First-principles data

1. wurtzite AlN (P63mc), substitutional Hf impurity at the Al site, charge 0, spin 1/2, about Cs symmetry, nucleus: Al with 4 N at 1.87 to 1.89 Å, 3.26 Å from the atom with the most spin: r2SCAN on HSE06 geometries (remark: the isotropic part lacks core polarization) isotropic ²⁷Al hyperfine coupling a 36.1 MHz, axial ²⁷Al hyperfine coupling b (A∥ = a + 2b) 1.65 MHz